NiPdTe (Pnma) by r²SCAN+rVV10 => magnetic moment 0.00 μB/atom
AlMoZr (Amm2) by DFT (r2SCAN) => magnetic moment 0.00 μB/atom
Bi2O2Te (I4/mmm) by DFT (r2SCAN) => magnetic moment 0.00 μB/atom
LiCuIn2Te4 (I-4) by r²SCAN+rVV10 => magnetic moment 0.00 μB/atom
Al2Ge2MgO8 (P-1) by r²SCAN+rVV10 => magnetic moment 0.00 μB/atom
Cl3Dy (C2/m) by r²SCAN+rVV10 (remark: 4f moments left out) => magnetic moment 0.00 μB/atom
Nb2O13Se4 (Pc) by DFT (r2SCAN) => magnetic moment 0.00 μB/atom
SnSb2Te4 (R-3m) by HSE06+D3 => magnetic moment 0.00 μB/atom
InS2Sb (R-3m) by r²SCAN+rVV10 => magnetic moment 0.00 μB/atom
Ga2Mg3S6 (R3) by hybrid DFT (HSE06) => magnetic moment 0.00 μB/atom
CuAl5Se8 (F-43m) by DFT (r2SCAN) => magnetic moment 0.00 μB/atom
PdRuZr4 (P4/mcc) by DFT (r2SCAN) => magnetic moment 0.00 μB/atom